Calculated properties

orthorhombic Ca2AgGe2Si [Fmmm, #69] by DFT (r2SCAN) -> g(E_F) 0.15 per eV per atom